compound; functional; remark; static dielectric constant
Ge48Se30Te15Sb7 glass; r2SCAN; a learned potential made the glass; 25.350
amorphous Ge34Se66; r2SCAN; a learned potential made the glass; 8.949